formula & symmetry & system & theory & remark & maximum zone-center phonon frequency (no LO-TO splitting) [cm^-1] \\
\hline
MgZnSnO4 & Imma, No. 74 & - & rigid-ion Morse (force field) & without LO-TO splitting & 837 \\
Co2NiSi6 & P-3m1, No. 164 & (0001) in-plane biaxial strain of -1.2% & GFN1-xTB (tight binding) & without LO-TO splitting & 373 \\
molybdenum diboride & P63/mmc, No. 194 & - & DFT-PBEsol & without LO-TO splitting & 925 \\
Ag5FCl4 & I4/mmm, No. 139 & - & GFN1-xTB (tight binding) & without LO-TO splitting & 266 \\
Cd2PbP2 & P-4m2, No. 115 & - & DFT-PBE & without LO-TO splitting & 206 \\
BiAlS3 & R3c, No. 161 & under an applied pressure of 1 GPa & DFT-PBEsol & without LO-TO splitting & 353 \\
ScTaMo2 & P2/m, No. 10 & - & PET-OMAD-S (machine-learned potential) & without LO-TO splitting & 264 \\
Ti2CrPt & Fm-3m & - & PET-OMat-S (machine-learned potential) & without LO-TO splitting & 268 \\